First-principles data

bare Mo(110), surface Mo atom (bonded to H and 10 Mo, and to Si of the adsorbate; level with the adsorbate-free surface's top heavy atom; one of 4 alike) beside intact adsorbed Si2H6, coverage 0.89 per nm² / r2SCAN+rVV10 (remark: partly dissociated, with a bond stretched by over 18%; at best metastable, as a reacted form is lower) / bonded Mo–H distance 1.85 Å / minimum Mo–Mo bond length 2.69 Å / maximum Mo–Mo bond length 3.18 Å / length of the Mo-Si bond to the adsorbed species 2.58 Å